Computed values

| crystal | symmetry | case | method | remark | result |
|---|---|---|---|---|---|
| monoclinic P21/c ZrO₂ co-doped with Y (6.25%) and Mo (3.12%) on the cation sublattice | - | no applied stress, one SQS realization with cell contents Zr₂₉Y₂MoO₆₄ | r²SCAN+rVV10 | - | calculated density 5.812 g/cc; effective polar-mode frequency 341 cm⁻¹ |
| reaction Hf(CH3)2Cp2* + H* → Hf(CH3)Cp2* + CH4* on Hf/N-terminated HfN(100) | - | - | harmonic transition-state theory on r²SCAN+rVV10//rev-vdW-DF2 | the same calculation in rev-vdW-DF2 missed its lab check on barriers; an adsorbed state has a lower form, perhaps behind a barrier; further bonds break past the saddle | base-10 logarithm of the per-site forward rate constant in s⁻¹ at 200 °C and unit coverages -7.3; base-10 logarithm of the per-site forward rate constant in s⁻¹ at 300 °C and unit coverages -3.9; base-10 logarithm of the per-site forward rate constant in s⁻¹ at 400 °C and unit coverages -1.6 |
| rutile TiO₂ | - | Cr incorporated on the Ti sublattice (Cr_{Ti}), charge +1, spin 1/2, about C1 symmetry, nucleus: O with 1 Cr at 1.84 Å and 2 Ti at 2.01 to 2.06 Å, 1.84 Å from the atom with the most spin | DD-PBE0 on HSE06 geometries | - | ¹⁷O isotropic hyperfine coupling constant 3.16 MHz; ¹⁷O anisotropic HFCC A_aniso (A∥ = A_iso + 2A_aniso) -8.78 MHz; ¹⁷O C_Q -3.02 MHz; net spin within the atom's Voronoi cell 0.001 electrons |
| an N vacancy near the interface of Al2SiO5 on GaN(0001) | - | 6.1 Å into the GaN from interface 2, the N face, (000-1), of GaN against Al2SiO5, at a site bonded to 4 Ga | HSE06 | one site in one model; a metastable level; this method missed its lab check | trap energy E_T − E_V for the 0/-1 transition, with respect to the a-Al₂SiO₅ valence band 4.16 eV; E_CBM(a-Al₂SiO₅) − ε(0/-1) 1.56 eV |
| HfZrO₄ | Pc | C incorporated on the O sublattice (C_{O}), O site, CN = 1 Hf + 2 Zr, ⟨d⟩ = 2.11 Å, M = 1 μB (q = +1) and 0 μB (q = 0), metastable geometry for q = +1 | HISS | one charge is never the lowest (negative U); such barriers missed their lab check, and real ones can be far lower | E_b,n (classical, CC diagram, q = +1 before capture) 0.80 eV; nonradiative electron capture barrier in the Marcus approximation, charge state +1 before capture 0.60 eV |
| clean (1̄11) face of ZrO₂ in the monoclinic phase | - | N atom (bonded to 2 C and Zr; one of 2 alike) of intact adsorbed Zr(NEtMe)4, at a coverage of 0.75/nm² | HSE06 ΔSCF on r²SCAN+rVV10 geometries | its lab check passed, but had no case like this | N 1s BE (vs. E_vac of the adsorbate-free surface, one-point calibration to experiment) 402.18 eV |
| amorphous multicomponent oxide with In, Ga and Zn cations in a mole ratio of 2:1:3 | - | Zn atom (bonded to 5 O; to 4 O without the defect; 2.34 Å from the defect) at interstitial H (charge -1; as a hydroxyl; nearest metals Zn at 2.3 Å, Zn at 2.4 Å, Zn at 2.5 Å, Zn at 2.6 Å and In at 2.8 Å) | r2SCAN | such values missed their lab check; a learned potential made the glass; metals trap two of the electrons, and in HSE06 such forms are almost never as stable as charge +1; includes a lasting rearrangement of the glass | ⁶⁷Zn quadrupolar coupling constant C_Q 12.8 MHz; asymmetry parameter η of the electric field gradient tensor 0.14 |
| GaP (space group F-43m) doped with 7.7×10²⁰ cm⁻³ S occupying 3.12% of the P sublattice | - | periodic dopants in charge state q = 0, undoped lattice parameters from r2SCAN, w/o SOC | HSE06 on r²SCAN geometries | not checked against measurements | ratio of doped to pristine band group velocity at the Fermi level, with supercell folding corrected for 1.02; unfolded spectral weight at the Fermi level 76 %; S contribution to the band at the Fermi level 3.9 %; projection of the pristine host band onto the atom the dopant replaces, at the Fermi surface 1.2 % |
| SiH₃CH₃* scission to SiH₂CH₃* + H* over Ni-terminated δ-phase Ni₂Si (100) (lattice axes b < a < c) carrying 2.9 preadsorbed CH₂CHCH₂ per nm² | - | 1.05 nm² surface supercell | rev-vdW-DF2 | this method missed its lab check on clean surfaces' barriers; the layer rearranges into a higher form than its reference, and a lower one may exist | forward activation barrier from the adsorbed reactant 0.01 eV; reverse reaction barrier with respect to separately adsorbed products 0.12 eV; saddle-point energy with respect to the gaseous reactant -1.27 eV; transition-state destabilisation relative to the clean surface, both energies referenced to the gas (positive = less stable) 0.34 eV |
| Ta on S's site in free-standing monolayer 2H-WS2 | - | - | rev-vdW-DF2 | such values missed their lab check | transition level ε(+/0) measured from the VBM 0.92 eV; transition level ε(+/0) measured down from the CBM 0.95 eV; charge-state transition energy E(+1/0) on the absolute vacuum scale -5.01 eV; transition level ε(0/−) measured from the VBM 2.04 eV; transition level ε(0/−) measured down from the CBM -0.18 eV; charge-state transition energy E(0/-1) on the absolute vacuum scale -3.89 eV |
| wurtzite AlN | P63mc | Pt on Al's site, net spin 1 μB at charge -2 and 0 μB at charge -3 | HSE06 + one-dimensional multiphonon theory | the carrier changes its orbital on the way; such values missed their lab check badly, and real capture can be far faster | electron trapping cross-section at room temperature, direct multiphonon mechanism, trap charge -2 before capture 1e-19 cm²; electron trapping cross-section at 150 K, direct multiphonon mechanism, trap charge -2 before capture 2.8e-21 cm²; electron trapping cross-section at 450 K, direct multiphonon mechanism, trap charge -2 before capture 6e-19 cm²; C_n (300 K, direct multiphonon capture, defect charge q = -2 before capture) 2.1e-12 cm³/s; apparent activation energy for thermally activated electron capture, from σ_n(T) near 300 K, capture at charge -2 0.12 eV |
| Zr diffusion along the Σ7 (21-30)[0001] symmetric tilt grain boundary in hcp Ru | - | - | RPBE | the same calculation in r2SCAN missed its lab check | ΔE_sub of Zr relative to the most stable Zr state there 0.00 eV; relative energy of the substitutional Zr–vacancy pair on Ru sites, referenced to the most stable Zr state there 1.08 eV; ΔE_int for Zr (interstitial or interstitialcy, relative to the most stable Zr state there) 0.87 eV |